Formula	Case	Functional	Remark	¹⁷O CQ [MHz]	∫(ρ↑ − ρ↓) dV over the atom's Voronoi cell [electrons]
monoclinic HfO2	H–S defect pair (H_i–S_O), charge 0, spin 1/2, on the O site with 3 Hf at a mean 2.08 Å, about C1 symmetry, nucleus: O with 3 Hf at 2.05 to 2.13 Å and 1 H at 2.20 Å, 2.2 Å from the atom with the most spin	r²SCAN on HSE06 geometries	this charge is never the stable one	0.94	0.042
sapphire (Al2O3)	Au interstitial (Au_i), charge 0, spin 1/2, about C1 symmetry, nucleus: O with 4 Al at 1.84 to 2.10 Å, 2.68 Å from the atom with the most spin	r²SCAN on HSE06 geometries	this charge is never the stable one	2.06	0.029